Ti₂SeS₂ (Cc) / r2SCAN+rVV10 (remark: the magnetic order is undecided) / magnetization M 0.00 μB/atom
TiP (Fm-3m) / r2SCAN+rVV10 / magnetization M 0.00 μB/atom